First-principles data

We ran PET-OMat-S (machine-learned potential) on antiferroelectric sodium cyanide and found that its energy of formation is -0.27 eV per atom. Measurements on NaCN (cubic, Fm-3m) find a formation enthalpy of -87.49 kJ/mol.

We ran WC on RbLi2As (R3m, no. 160) and found that its energy of formation is -0.61 eV per atom.

When Ba2TiTaO6 (Fm-3m) is calculated with DFT-r2SCAN, the energy of formation is -3.33 eV per atom.

We ran MACE-MPA-0 (machine-learned potential) on TaNiSi (P-6m2, no. 187) and found that its energy of formation is -0.56 eV per atom.

We ran DFT (LDA) on ZrAgZn (P-6m2, no. 187) and found that its energy of formation is -0.25 eV per atom.

We ran mBEEF on silver(I) arsenate (P-43n, no. 218) and found that its energy of formation is -0.82 eV per atom. When it is measured, the formation enthalpy is -634 kJ/mol (cubic, 298 K).

We ran DFT-r2SCAN on AuSbSn (P4/nmm, no. 129) and found that its energy of formation is 0.14 eV per atom.

When BaCa2Mg (Fm-3m, no. 225) is calculated with DFT-r2SCAN, the energy of formation is 0.01 eV per atom.

We ran DFT-HSE06 on SrLaAgSn (F-43m) and found that its energy of formation is -0.58 eV per atom.

When Sc3Ru3Ge2Si (P-62m, no. 189) is calculated with MACE-MPA-0 (machine-learned potential), the energy of formation is -0.89 eV per atom.

We ran r²SCAN+D3(BJ) on Li4HgN2 (R-3m, no. 166) and found that its energy of formation is -0.37 eV per atom.

We ran DFT-r2SCAN on Y6AlGaCN (F-43m, no. 216) and found that its energy of formation is -0.88 eV per atom.

When Pb2Zn3Se4Te (R3m) is calculated with vdW-DF-cx (remark: doubtful: it includes the strain energy of another functional's geometry), the energy of formation is -0.42 eV per atom.

We ran DFT (LDA) on Li2Hg2PSb (R3m) and found that its energy of formation is -0.32 eV per atom.

When ScTiNO2 (I212121, no. 24) is calculated with MACE-MPA-0 (machine-learned potential), the energy of formation is -2.68 eV per atom.

We ran vdW-DF-cx on MgLaCu2Ge2 (P-3m1) (remark: doubtful: it includes the strain energy of another functional's geometry) and found that its energy of formation is -0.48 eV per atom.

When LiMgN3O6 (R3m, no. 160) is calculated with DFT (LDA) (remark: doubtful: it includes the strain energy of another functional's geometry), the energy of formation is -1.22 eV per atom.

When Ga2SSe2 (Imm2, no. 44) is calculated with DFT-PBEsol, the energy of formation is -0.59 eV per atom.

When Na2LaBiS4 (P2/m, no. 10) is calculated with DFT-r2SCAN, the energy of formation is -1.52 eV per atom.

We ran DFT-PBEsol on monoclinic Ba2BiTaO6 and found that its energy of formation is -2.66 eV per atom.

When RhNi2Co3 (P4/mmm, no. 123) is calculated with DFT-PBEsol, the energy of formation is 0.06 eV per atom.

When VNbCN (I41md) is calculated with DFT-PBEsol, the energy of formation is -0.84 eV per atom.

When Cd3Hg3Se2Te2S2 (Cm) is calculated with rev-vdW-DF2 (remark: doubtful: it includes the strain energy of another functional's geometry), the energy of formation is -0.33 eV per atom.

We ran DFT-PBEsol on BaAu2Sb2 (P21/m, no. 11) and found that its energy of formation is -0.64 eV per atom.